First-principles data

At the DFT-r2SCAN level, BaCuZnAl in R3m shows a resistivity times mean free path, ρλ (in the basal plane) of 14.88 10⁻¹⁶ Ω m² and a resistivity times mean free path, ρλ (along c) of 21.84 10⁻¹⁶ Ω m².
At the DFT-PBEsol level, LaScS2 in R-3m (constrained to the LaYS2 lattice) shows a resistivity times mean free path, ρλ (in the basal plane) of 13.89 10⁻¹⁶ Ω m² and a resistivity times mean free path, ρλ (along c) of 10.79 10⁻¹⁶ Ω m².
According to r2SCAN+rVV10, ZrAuAl in P-6m2 has a resistivity times mean free path, ρλ (in the basal plane) of 16.96 10⁻¹⁶ Ω m² and a resistivity times mean free path, ρλ (along c) of 10.76 10⁻¹⁶ Ω m².
At the DFT-PBEsol level, WPd4 in I4/m shows a resistivity times mean free path, ρλ (in the basal plane) of 11.92 10⁻¹⁶ Ω m², a resistivity times mean free path, ρλ (along c) of 10.55 10⁻¹⁶ Ω m², a Poisson's ratio (Hill average) of 0.327, a longitudinal speed of sound in a polycrystal of 5.179 km/s, a transverse speed of sound in a polycrystal of 2.629 km/s and an elastic Debye temperature of 359.5 K.